Computed values

MgCdS2 (Cm) by PBEsol → enthalpy of formation -1.02 eV/atom
trigonal LiBaAlF6 (P312, trigonal) by r2SCAN → enthalpy of formation -3.89 eV/atom
monoclinic Ca4GeTe2S3 (C2, monoclinic) by PET-OMAD-S (machine-learned potential) → enthalpy of formation -1.56 eV/atom
orthorhombic CoRu5Ni2Cu6 (Amm2, orthorhombic) by r2SCAN → enthalpy of formation 0.20 eV/atom
orthorhombic Fr2Sb3 (Fmmm, orthorhombic) by PBEsol → enthalpy of formation -0.30 eV/atom
trigonal PdFeTe2 (P-3m1, trigonal) by r2SCAN+rVV10 (remark: doubtful: it includes the strain energy of another functional's geometry) → enthalpy of formation -0.12 eV/atom
monoclinic Ce2Br5 (P21/m, monoclinic) by HSE06 (remark: doubtful: it includes the strain energy of another functional's geometry) → enthalpy of formation -2.34 eV/atom
tetragonal TiNb2Mo5 (I4/mmm, tetragonal) by WC → enthalpy of formation -0.11 eV/atom